Simulation summary

At the DFT (PBE) level, a neutral As vacancy (next to 4 Al) in GaAl2PAs2 (P3m1) (24-atom supercell, +1.5% in-plane biaxial strain, (0001)-oriented in the ordered crystal's frame, pure-element reservoirs) shows a ΔE_f of 3.85 eV.
According to r2SCAN+rVV10, a neutral O interstitial defect in TaMo3S8 (Pmm2) (supercell size: 24 atoms, reference: pure elements) has a ΔE_f of -0.14 eV.
According to DFT (LDA), a neutral Ti vacancy (site 3 of 3) in a sheet of ZrTi3Te4P2 (20-atom cell, from the pure elements) (remark: doubtful: it includes the strain energy of another functional's geometry) has a ΔE_f of 3.92 eV.
According to DFT (LDA), a neutral Sn vacancy in Ba2TiSnO6 (Fm-3m) (supercell size: 40 atoms, reference: pure elements) has a ΔE_f of 10.95 eV.